Calculated properties

formula & space group & system & functional & remark & E$_{vac}$ − E$_F$ [eV] \\
\hline
lithium ozonide (LiO$_3$) & No. 44 & (100) surface, 4.1 Å film & MS1 & - & 5.30 \\
Ba1 Mg3 & No. 225 & (110) surface, 11.0 Å film & vdW-DF-cx & - & 1.23 \\
Ag1 Mg1 Zr1 & No. 129 & (100) surface, 11.5 Å film & r2SCAN meta-GGA & - & 3.44 \\
Ge2 Mo3 Si1 Ti3 & No. 189 & (10-10) surface, 6.0 Å film & optPBE-vdW & - & 4.34 \\
Au3Ag5 & I-4m2 & (100) surface, 4.1 Å film & GGA-PBEsol & - & 4.80 \\
InBiS2 & - & (100) film, about 12 Å thick (on the ordered crystal's own axes), with Te for the outermost S & r2SCAN meta-GGA & doubtful & 4.34 \\
Pd5Au2Te & I4/mmm & (100) surface, 6.1 Å film & GGA-PBEsol & - & 5.04 \\
Bi1 S2 Sc1 & No. 15 & (010) surface, 3.6 Å film & GGA-PBEsol & doubtful & 4.88 \\
C1 Nb1 V1 & No. 12 & (010) surface, 6.0 Å film & HSE06 hybrid DFT & - & 3.28 \\
Fe1 Pt2 W1 & No. 139 & (100) surface, 5.7 Å film & HSE06 hybrid DFT & - & 5.01 \\
Cu3 Ni1 Si2 Sr2 & No. 156 & (11-20) surface, 8.1 Å film & r2SCAN meta-GGA & - & 3.33 \\
Ag1 Mg6 Pt2 & No. 164 & (10-10) surface, 8.0 Å film & HSE06 hybrid DFT & - & 3.83 \\